Simulation summary

| compound | case | functional | remark | thermochemical threshold E_th(0 K) [eV] |
|---|---|---|---|---|
| gas-phase dissociative electron attachment e⁻ + SnH3(NHMe) → SnH3 + NHMe⁻ | - | r2SCAN-D4//ωB97X-D3(BJ) | not checked against measurements | 2.29 |
| the gas-phase dissociative electron attachment e⁻ + ZrH4 → ZrH3 + H⁻ | - | PBE0-D3(BJ)//ωB97X-D3(BJ) | not checked against measurements | 2.35 |
| the gas-phase dissociative electron attachment e⁻ + MoCl(NH2) → MoCl + NH2⁻ | - | ωB97M-V//ωB97X-D3(BJ) | not checked against measurements | 2.69 |
| the gas-phase dissociative electron attachment e⁻ + Ge(OH)4 → Ge(OH)3⁻ + OH | - | B2GP-PLYP-D3(BJ)//ωB97X-D3(BJ) | not checked against measurements | 2.01 |
| OsOF⁺ + O + 2e⁻ channel in electron ionization of gaseous OsO2F | - | PBE0-D3(BJ)//ωB97X-D3(BJ) | not checked against measurements; a ground state's spin is unsure | 15.59 |
| the gas-phase ion-pair formation e⁻ + Fe(CO)3(CNMe) → Fe(CO)2(CNMe)⁻ + CO⁺ + e⁻ | CNMe: methyl isocyanide | PBE0-D3(BJ)//ωB97X-D3(BJ) | not checked against measurements; the double hybrid and the other functionals disagree; a ground state's spin is unsure | 14.22 |
| the gas-phase dissociative ionization e⁻ + SiH3(iBu) → SiH2(iBu)⁺ + H + 2 e⁻ | - | PBE0-D3(BJ)//ωB97X-D3(BJ) | not checked against measurements | 10.47 |
| electron-induced dipolar dissociation of gaseous IrCl(OH) into IrCl⁺ and OH⁻ | - | r2SCAN-D4//ωB97X-D3(BJ) | not checked against measurements | 11.42 |
| gas-phase dissociative electron attachment e⁻ + Nb(NtBu)Br3 → Nb(NtBu)Br2⁻ + Br | - | PBE0-D3(BJ)//ωB97X-D3(BJ) | not checked against measurements | 2.15 |
| dissociative electron capture by gaseous CI2 to give CI⁻ and atomic iodine | - | PBE0-D3(BJ)//ωB97X-D3(BJ) | not checked against measurements | 0.35 |
| the gas-phase dissociative electron attachment e⁻ + NbEtF4 → NbF4 + C2H5⁻ | - | PBE0-D3(BJ)//ωB97X-D3(BJ) | not checked against measurements | 2.53 |
| dissociative electron capture by gaseous RuO2H2 to give RuO2H⁻ and atomic hydrogen | - | PBE0-D3(BJ)//ωB97X-D3(BJ) | not checked against measurements | 0.10 |
| gas-phase reaction e + TaO2(OH) → OH⁺ + TaO2 + 2e | - | r2SCAN-D4//ωB97X-D3(BJ) | not checked against measurements | 17.85 |
| Cl⁻ + SnBr⁺ ion-pair channel of gas-phase SnClBr under electron impact | - | PBE0-D3(BJ)//ωB97X-D3(BJ) | not checked against measurements | 7.47 |
| gas-phase dissociative ionization e⁻ + SnHEt2 → SnEt2 + H⁺ + 2 e⁻ | - | ωB97M-V//ωB97X-D3(BJ) | not checked against measurements | 15.45 |
| gas-phase dissociative ionization e⁻ + ZnCl2(PMe3) → ZnCl(PMe3)⁺ + Cl + 2 e⁻ | - | PBE0-D3(BJ)//ωB97X-D3(BJ) | not checked against measurements | 9.90 |
| gas-phase dissociative electron attachment e⁻ + AsCl2(OEt) → AsCl2⁻ + OEt | - | PBE0-D3(BJ)//ωB97X-D3(BJ) | not checked against measurements; a ground state's spin is unsure; a structure keeps a stray imaginary mode | 1.33 |
| dissociative electron capture by gaseous GaH2(NH2) to give GaH(NH2)⁻ and atomic hydrogen | - | PBE0-D3(BJ)//ωB97X-D3(BJ) | not checked against measurements | 2.22 |
| F⁺ fragment ion production via e⁻ + GeF4 → GeF3 + F⁺ + 2e⁻ in the gas phase | - | PBE0-D3(BJ)//ωB97X-D3(BJ) | not checked against measurements | 22.52 |
| Cl⁻ + RhF2⁺ ion-pair channel of gas-phase RhF2Cl under electron impact | - | ωB97M-V//ωB97X-D3(BJ) | not checked against measurements | 9.05 |
| O⁻ + RuCl4⁺ ion-pair channel of gas-phase RuOCl4 under electron impact | - | ωB97M-V//ωB97X-D3(BJ) | not checked against measurements; unsure, as CCSD(T) disagrees | 11.26 |
| the gas-phase ion-pair formation e⁻ + Ir(NMe2)2 → Ir(NMe2)⁺ + NMe2⁻ + e⁻ | - | r2SCAN-D4//ωB97X-D3(BJ) | not checked against measurements; a ground state's spin is unsure | 10.25 |
| the gas-phase dissociative electron attachment e⁻ + ZrH3(SH) → ZrH2(SH)⁻ (rearranged) + H | - | ωB97M-V//ωB97X-D3(BJ) | not checked against measurements | -0.08 |
| electron attachment to an isolated NiBr(NH2) molecule with dissociation into neutral NiBr and the NH2⁻ anion | - | PBE0-D3(BJ)//ωB97X-D3(BJ) | not checked against measurements | 2.53 |
| gas-phase dissociative electron attachment e⁻ + GaH2(SiMe3) → GaH2 + SiMe3⁻ | - | B2GP-PLYP-D3(BJ)//ωB97X-D3(BJ) | not checked against measurements | 2.20 |
| gas-phase dissociative ionization e⁻ + NiF(dmap) → Ni(dmap)⁺ + F + 2 e⁻ | dmap: 1-dimethylamino-2-propoxo | PBE0-D3(BJ)//ωB97X-D3(BJ) | not checked against measurements | 11.54 |
| the gas-phase dissociative electron attachment e⁻ + SbH2(SiMe3) → SbH(SiMe3)⁻ + H | - | r2SCAN-D4//ωB97X-D3(BJ) | not checked against measurements | 1.22 |
| the gas-phase dissociative ionization e⁻ + GaH2(OiPr) → GaH(OiPr) + H⁺ + 2 e⁻ | - | ωB97M-V//ωB97X-D3(BJ) | not checked against measurements | 16.82 |
| the gas-phase ion-pair formation e⁻ + AuCl(PMe3) → Au(PMe3)⁺ + Cl⁻ + e⁻ | - | r2SCAN-D4//ωB97X-D3(BJ) | not checked against measurements | 6.76 |
| gas-phase dissociative ionization e⁻ + SiH2(OtBu) → SiH(OtBu) + H⁺ + 2 e⁻ | - | r2SCAN-D4//ωB97X-D3(BJ) | not checked against measurements | 16.17 |
| F⁺ fragment ion production via e⁻ + SnOF2 → SnOF + F⁺ + 2e⁻ in the gas phase | - | PBE0-D3(BJ)//ωB97X-D3(BJ) | not checked against measurements | 20.95 |
| gas-phase dissociative electron attachment e⁻ + IrCp(C2H4) → IrCp⁻ + C2H4 | - | CCSD(T)//ωB97X-D3(BJ) | not checked against measurements | 1.71 |